DFT results

With r²SCAN+rVV10, we obtain for a C atom (bonded to 3 H and Si) of intact adsorbed SiMeCl3 on pristine rhodium (111) substrate (areal coverage of 1.01 per square nanometer) (remark: at best metastable, as a reacted form is lower) a shortest C–H bond of 1.09 Å, a largest bonded C–H distance of 1.10 Å, a carbon–silicon bond length of 1.83 Å and a height along the surface normal, measured from the adsorbate-free slab's topmost heavy atom of 3.5 Å. Calculations on a C atom (bonded to 3 H and N; C-N 1.45 Å; one of 6 alike) of intact adsorbed Hf(NMe2)4 on hydroxyl-covered MgO(111) bearing 13.1 bridge-bonded OH per nm² (areal coverage of 1.09 per square nanometer) with r²SCAN+rVV10 yield a shortest C–H bond of 1.09 Å, a largest bonded C–H distance of 1.10 Å and a height along the surface normal, measured from the adsorbate-free slab's topmost heavy atom of 2.9 Å. With r²SCAN+rVV10, we obtain for a C atom (in C2H5; bonded to 3 H and C) of the adsorbed product of the step ZnEt2 → ZnEt* + Et* on bare TiN(100) (coverage 0.86 per nm²) (remark: the product may have lower forms) a shortest C–H bond of 1.09 Å, a largest bonded C–H distance of 1.10 Å, a bonded C–C distance of 1.52 Å and a height along the surface normal, measured from the adsorbate-free slab's topmost heavy atom of 2.8 Å. With r²SCAN+rVV10, we obtain for a C atom (in C2H5S; bonded to 2 H, C and S) of reacted EtSH (split into C2H5S (on Si) and H (on C)) on adsorbate-free 4H-SiC(11-20) surface (areal coverage of 0.93 per square nanometer) (remark: other products may be lower) a shortest C–H bond of 1.09 Å, a largest bonded C–H distance of 1.10 Å, a bonded C–C distance of 1.52 Å, a carbon–sulfur bond length of 1.83 Å and a height along the surface normal, measured from the adsorbate-free slab's topmost heavy atom of 2.3 Å. Calculations on a C atom (bonded to 2 H, C and Zn, and to Al of the surface; C-C 1.55 Å, C-Zn 1.98 Å, C-surface Al 2.27 Å) of intact adsorbed ZnEt2 on AlN(0001), with three F for every four top Al atoms (coverage 1.00 per nm²) with r²SCAN+rVV10 (remark: the slab has an unscreened polarization field; at best metastable, as a reacted form is lower; a bond of the surface opens) yield a shortest C–H bond of 1.10 Å, a largest bonded C–H distance of 1.11 Å and a height along the surface normal, measured from the adsorbate-free slab's topmost heavy atom of 0.4 Å. Calculations on a C atom (in a molecule with no bond to the surface; bonded to 3 H and C) of intact adsorbed Pt(MeCp)Me3 on pristine NiAl(110) (areal coverage of 1.08 per square nanometer) with r²SCAN+rVV10 yield a shortest C–H bond of 1.09 Å, a largest bonded C–H distance of 1.10 Å, a bonded C–C distance of 1.49 Å and a height along the surface normal, measured from the adsorbate-free slab's topmost heavy atom of 3.5 Å. With r²SCAN+rVV10, we obtain for a C atom (in C2H5Zn; bonded to 3 H and C) of reacted ZnEt2 (split into C2H5Zn (on Ge and O) and C2H5 (on Si)) on Si0.5Ge0.5(100), with OH on each dimer's Si and H on its Ge, on alternate sides of the row (coverage 0.82 per nm²) (remark: one random arrangement of the alloy; other products may be lower) a shortest C–H bond of 1.09 Å, a largest bonded C–H distance of 1.10 Å, a bonded C–C distance of 1.53 Å and a height along the surface normal, measured from the adsorbate-free slab's topmost heavy atom of 2.9 Å. Calculations on a C atom (bonded to 2 H and 2 C; 2.7 Å above the adsorbate-free surface's top heavy atom) of intact adsorbed BuSH on bare cubic TaN(100), distorted (coverage 0.65 per nm²) with r²SCAN+rVV10 (remark: the thin slab distorts; the surface is metastable, as it has a lower form) yield a shortest C–H bond of 1.10 Å, a largest bonded C–H distance of 1.11 Å and a bonded C–C distance of 1.52 Å. Calculations on a C atom (in a molecule with no bond to the surface; bonded to 3 H and Hf) of intact adsorbed Hf(MeCp)2Me(OMe) on low-cristobalite SiO$_{2}$ (101) facet carrying trimethylsilyloxy groups at 2.4/nm² and OH at 2.4/nm² (areal coverage of 0.61 per square nanometer) with r²SCAN+rVV10 (remark: one of several forms of this termination) yield a shortest C–H bond of 1.09 Å, a largest bonded C–H distance of 1.10 Å, a carbon–hafnium bond length of 2.26 Å and a height along the surface normal, measured from the adsorbate-free slab's topmost heavy atom of 2.9 Å.